HSE06 hybrid DFT predicts that the Bi_Ge–As_Ge center in Ge (ground-state configuration in each charge state) has a relaxation volume in charge state 0 of 16.2 Å3, a strain derivative of the formation energy in charge state 0 under tensile biaxial strain in the (001) plane of -96 meV/%, a dE_f/dε for uniaxial stress ∥ [110] (ε > 0 in tension, q = 0, min. over orientations) of -62 meV/% and a strain derivative of the defect formation energy for uniaxial stress along [110] (tensile strain positive), charge state 0, maximum over defect orientations of -31 meV/%.

HSE06 hybrid DFT predicts that the Hᵢ–Ta_Hf center in ferroelectric orthorhombic HfO₂ (ground-state configuration in each charge state) (remark: not checked against measurements) has a relaxation volume in charge state -1 with the Fermi level at the valence band maximum of 2.3 Å3 and a defect relaxation volume in charge state -1 at EF = E_CBM of 0.9 Å3.

r2SCAN meta-GGA predicts that the Si_Ga–Mn_Ga center in GaN (ground-state configuration in each charge state) (remark: the pair may not be bound; not checked against measurements) has a relaxation volume in charge state +2 with the Fermi level at the valence band maximum of -4.2 Å3, a defect relaxation volume in charge state +2 at EF = E_CBM of 7.3 Å3, a change in formation energy per unit tensile biaxial strain in the (001) plane for charge state +2 with the Fermi level at the valence band maximum of -21 meV/%, a lowest slope of formation energy vs. tensile strain among defect orientations, uniaxial stress along [100], charge +2, Fermi level at the valence band maximum of -49 meV/% and an upper limit over orientations of the formation energy vs. tensile strain slope, uniaxial stress along [100], charge +2, Fermi energy at the valence band edge of 22 meV/%.

DD-r2SCAN predicts that the Ag_In defect in bixbyite In₂O₃ [Ia3̄] (ground-state configuration in each charge state) (remark: not checked against measurements) has a relaxation volume in charge state 0 of 0.8 Å3, a lowest (most negative or least positive) strain derivative of the formation energy among defect orientations, (001) biaxial tension, q = 0 of -39 meV/%, a maximum dE_f/dε over defect orientations for biaxial tensile strain in the (001) plane, charge state 0 of 11 meV/%, a dE_f/dε for uniaxial stress ∥ [110] (ε > 0 in tension, q = 0, min. over orientations) of -59 meV/% and a strain derivative of the defect formation energy for uniaxial stress along [110] (tensile strain positive), charge state 0, maximum over defect orientations of 67 meV/%.

r2SCAN meta-GGA predicts that the Hfᵢ defect in cubic BAs [F4̄3m] (minimum-energy geometry along the jump path) (remark: not checked against measurements) has a relaxation volume in charge state 0 of 27.8 Å3.

r2SCAN meta-GGA gives interstitial Ca in alpha-quartz GeO2 [P3121] (in the lowest form on its migration path) (remark: not checked against measurements) a relaxation volume in charge state +2 with the Fermi level at the valence band maximum of 18.5 Å3 and a defect relaxation volume in charge state +2 at EF = E_CBM of 31.9 Å3.

HSE06 hybrid DFT gives the Ga_Zn–Ag_Zn center in ZnO (ground-state configuration in each charge state) (remark: not checked against measurements) a relaxation volume in charge state +1 with the Fermi level at the valence band maximum of 7.2 Å3, a defect relaxation volume in charge state +1 at EF = E_CBM of 9.8 Å3, a change in formation energy per unit tensile biaxial strain in the (001) plane for charge state +1 with the Fermi level at the valence band maximum of -138 meV/%, a lowest slope of formation energy vs. tensile strain among defect orientations, uniaxial stress along [100], charge +1, Fermi level at the valence band maximum of -64 meV/% and an upper limit over orientations of the formation energy vs. tensile strain slope, uniaxial stress along [100], charge +1, Fermi energy at the valence band edge of -22 meV/%.

DD-r2SCAN predicts that the Zn_Al–Mg_Al center in corundum (Al₂O₃) (ground-state configuration in each charge state) (remark: not checked against measurements) has a relaxation volume in charge state 0 of 10.4 Å3.

DFT (PBEsol) gives the Agᵢ defect in wurtzite BeO [P6₃mc] (minimum-energy geometry along the jump path) (remark: a rival form or path lies close; not checked against measurements) a relaxation volume in charge state 0 of 24.1 Å3.

r2SCAN meta-GGA gives the Hᵢ–Mg_In center in InP (ground-state configuration in each charge state) a relaxation volume in charge state 0 of 8.4 Å3, a strain derivative of the formation energy in charge state 0 under tensile biaxial strain in the (001) plane of -33 meV/%, a dE_f/dε for uniaxial stress ∥ [110] (ε > 0 in tension, q = 0, min. over orientations) of -18 meV/% and a strain derivative of the defect formation energy for uniaxial stress along [110] (tensile strain positive), charge state 0, maximum over defect orientations of -15 meV/%.

HSE06 hybrid DFT gives the Sn_Si–C_Si center in α-quartz SiO₂ [P3₂21] (ground-state configuration in each charge state) (remark: not checked against measurements) a relaxation volume in charge state 0 of -20.2 Å3, a strain derivative of the formation energy in charge state 0 under tensile biaxial strain in the (001) plane of 69 meV/%, a dE_f/dε for uniaxial stress ∥ [100] (ε > 0 in tension, q = 0, min. over orientations) of -7 meV/% and a strain derivative of the defect formation energy for uniaxial stress along [100] (tensile strain positive), charge state 0, maximum over defect orientations of 83 meV/%.

HSE06 hybrid DFT predicts that Sc on Zr's site next to a vacancy of O in monoclinic ZrO2 [P21/c] (in its lowest form at each charge) (remark: not checked against measurements) has a relaxation volume in charge state 0 of -1.8 Å3.

HSE06 hybrid DFT gives the Ti_Zn defect in zinc-blende ZnS (ground-state configuration in each charge state) (remark: not checked against measurements) a relaxation volume in charge state 0 of 7.6 Å3, a strain derivative of the formation energy in charge state 0 under tensile biaxial strain in the (001) plane of -29 meV/% and a dE_f/dε (uniaxial stress ∥ [110], tensile ε > 0, q = 0) of -15 meV/%.

DD-r2SCAN gives Al on Si's site next to C on Si's site in 3C-SiC [F-43m] (in its lowest form at each charge) (remark: not checked against measurements) a relaxation volume in charge state -1 with the Fermi level at the valence band maximum of -5.9 Å3, a defect relaxation volume in charge state -1 at EF = E_CBM of -5.6 Å3, a minimum dE_f/dε over defect orientations for biaxial tensile strain in the (001) plane, q = -1, EF at the VBM of 101 meV/%, a (dE_f/dε_∥)_max over orientations, (001) biaxial strain, tension positive, q = -1, EF = E_VBM of 125 meV/%, a lowest slope of formation energy vs. tensile strain among defect orientations, uniaxial stress along [110], charge -1, Fermi level at the valence band maximum of 47 meV/% and an upper limit over orientations of the formation energy vs. tensile strain slope, uniaxial stress along [110], charge -1, Fermi energy at the valence band edge of 68 meV/%.

HSE06 hybrid DFT predicts that the Oᵢ–Zr_Y center in cubic Y₂O₃ (ground-state configuration in each charge state) (remark: not checked against measurements) has a relaxation volume in charge state -2 with the Fermi level at the valence band maximum of 4.7 Å3 and a defect relaxation volume in charge state -2 at EF = E_CBM of -4.5 Å3.

r2SCAN meta-GGA gives the Geᵢ defect in hafnon (HfSiO₄) (minimum-energy geometry along the jump path) (remark: depends on the cell's size; a rival form or path lies close; not checked against measurements) a relaxation volume in charge state +4 with the Fermi level at the valence band maximum of 16.0 Å3 and a defect relaxation volume in charge state +4 at EF = E_CBM of 31.9 Å3.

DD-r2SCAN gives the O_C–B_C center in cubic diamond (C) (ground-state configuration in each charge state) a relaxation volume in charge state 0 of 3.8 Å3, a lowest (most negative or least positive) strain derivative of the formation energy among defect orientations, (001) biaxial tension, q = 0 of -214 meV/%, a maximum dE_f/dε over defect orientations for biaxial tensile strain in the (001) plane, charge state 0 of -167 meV/%, a dE_f/dε for uniaxial stress ∥ [110] (ε > 0 in tension, q = 0, min. over orientations) of -193 meV/% and a strain derivative of the defect formation energy for uniaxial stress along [110] (tensile strain positive), charge state 0, maximum over defect orientations of -19 meV/%.

HSE06 hybrid DFT predicts that the Niᵢ–S_Si center in Si (ground-state configuration in each charge state) has a relaxation volume in charge state +2 with the Fermi level at the valence band maximum of 6.9 Å3, a defect relaxation volume in charge state +2 at EF = E_CBM of 1.2 Å3, a minimum dE_f/dε over defect orientations for biaxial tensile strain in the (001) plane, q = +2, EF at the VBM of -65 meV/%, a (dE_f/dε_∥)_max over orientations, (001) biaxial strain, tension positive, q = +2, EF = E_VBM of -33 meV/%, a lowest slope of formation energy vs. tensile strain among defect orientations, uniaxial stress along [110], charge +2, Fermi level at the valence band maximum of -56 meV/% and an upper limit over orientations of the formation energy vs. tensile strain slope, uniaxial stress along [110], charge +2, Fermi energy at the valence band edge of -6 meV/%.

r2SCAN meta-GGA predicts that hydrogen interstitial migration in tetragonal WSi₂ [I4/mmm] (H adjacent to 2 Si and 1 W at the highest saddle for diffusion parallel to the (001) plane) (remark: rough, from a coarse k-mesh) has a defect relaxation volume of 3.9 Å3.

r2SCAN meta-GGA gives hydrogen interstitial migration in hexagonal TaSi₂ [P6₂22] (top of the minimum-energy path for diffusion along [001], 2 Si and 1 Ta in the coordination shell of H) (remark: rough, from a coarse k-mesh) a defect relaxation volume of 3.8 Å3.

DD-r2SCAN predicts that the Zn_Ga–S_P center in GaP (ground-state configuration in each charge state) (remark: not checked against measurements) has a relaxation volume in charge state 0 of 0.0 Å3, a strain derivative of the formation energy in charge state 0 under tensile biaxial strain in the (001) plane of 0 meV/%, a dE_f/dε for uniaxial stress ∥ [110] (ε > 0 in tension, q = 0, min. over orientations) of -1 meV/% and a strain derivative of the defect formation energy for uniaxial stress along [110] (tensile strain positive), charge state 0, maximum over defect orientations of 1 meV/%.

DD-r2SCAN gives La on Hf's site next to Ti on Hf's site in HfZrO4 [Pc] (an ordered alloy, in its lowest form at each charge) (remark: not checked against measurements) a relaxation volume in charge state -1 with the Fermi level at the valence band maximum of 11.4 Å3, a defect relaxation volume in charge state -1 at EF = E_CBM of 9.3 Å3, a change in formation energy per unit tensile biaxial strain in the (001) plane for charge state -1 with the Fermi level at the valence band maximum of -213 meV/% and a ∂E_form/∂ε for [100] uniaxial loading with free lateral relaxation, tensile strain positive, charge -1, Fermi energy at the VBM of -60 meV/%.

DD-r2SCAN gives the Hf_Al–C_N center in AlN (ground-state configuration in each charge state) (remark: not checked against measurements) a relaxation volume in charge state 0 of 11.1 Å3, a strain derivative of the formation energy in charge state 0 under tensile biaxial strain in the (001) plane of -328 meV/% and a dE_f/dε (uniaxial stress ∥ [100], tensile ε > 0, q = 0) of -117 meV/%.

r2SCAN meta-GGA predicts that O trapped at a vacancy of Mo in Mo2C [Pbcn] (O next to 5 Mo and 2 C) (remark: rough, from a coarse k-mesh) has a defect relaxation volume of 1.0 Å3.

HSEsol gives Sn on Ga's site next to Zn on Ga's site in beta-Ga2O3 [C2/m] (in its lowest form at each charge) (remark: not checked against measurements) a relaxation volume in charge state +1 with the Fermi level at the valence band maximum of 9.2 Å3 and a defect relaxation volume in charge state +1 at EF = E_CBM of 16.3 Å3.

HSEsol predicts that C on As's site next to Ga on As's site in zinc-blende GaAs [F-43m] (in its lowest form at each charge) (remark: the spin is unsure) has a relaxation volume in charge state +1 with the Fermi level at the valence band maximum of -15.7 Å3, a defect relaxation volume in charge state +1 at EF = E_CBM of 1.9 Å3, a minimum dE_f/dε over defect orientations for biaxial tensile strain in the (001) plane, q = +1, EF at the VBM of 51 meV/%, a (dE_f/dε_∥)_max over orientations, (001) biaxial strain, tension positive, q = +1, EF = E_VBM of 102 meV/%, a lowest slope of formation energy vs. tensile strain among defect orientations, uniaxial stress along [110], charge +1, Fermi level at the valence band maximum of -24 meV/% and an upper limit over orientations of the formation energy vs. tensile strain slope, uniaxial stress along [110], charge +1, Fermi energy at the valence band edge of 74 meV/%.

HSE06 hybrid DFT predicts that the Al_Si–Al_Si center in sinoite (Si₂N₂O) (ground-state configuration in each charge state) (remark: not checked against measurements) has a relaxation volume in charge state +1 with the Fermi level at the valence band maximum of 11.2 Å3 and a defect relaxation volume in charge state +1 at EF = E_CBM of 20.5 Å3.

r2SCAN meta-GGA predicts that interstitial Au in BN [F-43m] (in the lowest form on its migration path) (remark: not checked against measurements) has a relaxation volume in charge state -1 with the Fermi level at the valence band maximum of 27.3 Å3 and a defect relaxation volume in charge state -1 at EF = E_CBM of 26.7 Å3.

HSE06 hybrid DFT predicts that the Sn_Zn defect in ZnTe (ground-state configuration in each charge state) (remark: not checked against measurements) has a relaxation volume in charge state +2 with the Fermi level at the valence band maximum of 25.5 Å3, a defect relaxation volume in charge state +2 at EF = E_CBM of 60.5 Å3, a change in formation energy per unit tensile biaxial strain in the (001) plane for charge state +2 with the Fermi level at the valence band maximum of -70 meV/% and a ∂E_form/∂ε for [110] uniaxial loading with free lateral relaxation, tensile strain positive, charge +2, Fermi energy at the VBM of -35 meV/%.

r2SCAN meta-GGA predicts that iodine interstitial migration in orthorhombic NiSi [Pnma] (I on a Si site with the Si atom pushed out at rest, highest saddle for 3D diffusion, I coordinated by 2 Ni and 5 Si, host Ni and Si displaced from lattice sites) (remark: rough, from a coarse k-mesh) has a defect relaxation volume of 39.4 Å3.

HSE06 hybrid DFT predicts that the Cr_Al defect in AlAs (ground-state configuration in each charge state) (remark: not checked against measurements) has a relaxation volume in charge state -1 with the Fermi level at the valence band maximum of 4.9 Å3, a defect relaxation volume in charge state -1 at EF = E_CBM of 8.3 Å3, a minimum dE_f/dε over defect orientations for biaxial tensile strain in the (001) plane, q = -1, EF at the VBM of -79 meV/%, a (dE_f/dε_∥)_max over orientations, (001) biaxial strain, tension positive, q = -1, EF = E_VBM of 3 meV/%, a lowest slope of formation energy vs. tensile strain among defect orientations, uniaxial stress along [110], charge -1, Fermi level at the valence band maximum of -38 meV/% and an upper limit over orientations of the formation energy vs. tensile strain slope, uniaxial stress along [110], charge -1, Fermi energy at the valence band edge of 2 meV/%.

HSE06 hybrid DFT predicts that the Va_Si–P_Si center in tetragonal ZrSiO₄ [I4₁/amd] (ground-state configuration in each charge state) (remark: not checked against measurements) has a relaxation volume in charge state -3 with the Fermi level at the valence band maximum of 11.6 Å3, a defect relaxation volume in charge state -3 at EF = E_CBM of -1.6 Å3, a change in formation energy per unit tensile biaxial strain in the (001) plane for charge state -3 with the Fermi level at the valence band maximum of -169 meV/%, a lowest slope of formation energy vs. tensile strain among defect orientations, uniaxial stress along [100], charge -3, Fermi level at the valence band maximum of -82 meV/% and an upper limit over orientations of the formation energy vs. tensile strain slope, uniaxial stress along [100], charge -3, Fermi energy at the valence band edge of -79 meV/%.